DFT results

fluorinated monoclinic HfO2(001), with 7.6 bridging F per nm², recoil ejection of O from the surface, primary knock-on atom O, 0.21 Å deeper than the outermost atom, 2 O–Hf bonds to the slab, directed along the normal toward vacuum, 1.06 nm² cell, 0 K by HSE06 on r2SCAN geometries (remark: not checked against measurements) => neutral O removal energy at frozen geometry 9.47 eV
gas-phase DI channel e⁻ + SeCl(NH2) → 2e⁻ + Se(NH2)⁺ + Cl by CCSD(T)//ωB97X-D3(BJ) (remark: not checked against measurements) => thermochemical threshold at 0 K 11.02 eV
gas-phase DI channel e⁻ + CH2I → 2e⁻ + CH2⁺ + I by r2SCAN-D4//ωB97X-D3(BJ) (remark: not checked against measurements) => thermochemical threshold at 0 K 13.37 eV
clean Co(0001), reaction Ru(tmm)(CO)3 → Ru(tmm)(CO)2* + CO* (Ru(tmm)(CO)3 = tricarbonyl(trimethylenemethane)ruthenium) at a full inhibitor layer of 3-hexyne (bound by hexyne → C6H9* + ½ H2; 3.4 per nm²), 1.47 nm² supercell by optB88-vdW//r2SCAN+rVV10 (remark: not checked against measurements; the top may be a constrained point on the way into the layer) => ETS relative to the separated reactants 1.85 eV, ΔETS, inhibited minus uninhibited surface, each at its best site 4.07 eV
interstitial O at the (131) twin boundary of C54-TiSi2, 2.74 solutes/nm², a < b < c setting by PBEsol + Landauer transport (remark: the same calculation in r2SCAN missed its lab check on pure metals' clean boundaries; may not be converged) => RA_doped − RA_clean -0.13 fΩ m², RA 1.79 fΩ m², R̄ 52.7 %, ballistic Landauer conductance per unit area 0.2945 ×10¹⁵ S/m²
carbon dangling bond with three silicon back bonds near the interface between SiO2 and the polar surfaces of 4H-SiC, interface 2 (SiO2 on the carbon face, (000-1), of 4H-SiC), 0.9 Å into the 4H-SiC by TASK (remark: one site in one model; one charge is only metastable; the same calculation in HSE06 failed its lab check) => (+1/0) charge transition level above the VBM of 4H-SiC -0.25 eV
substitutional Br on the Te site in freestanding GaTe monolayer by r2SCAN+rVV10 (remark: not checked against measurements) => charge-neutral formation energy, solid Br and solid Te references 0.77 eV
Rh (space group #225), randomly distributed N interstitials, c = 12.0/100 per lattice site by PBEsol => density of states at the Fermi level 1.5 states/(eV atom)